Pd6Zn2B, (111) film, about 9 Å thick (on the ordered crystal's own axes), with Rh for the outermost Pd
functional: DFT-HSE06
calculated band gap: 0.0 eV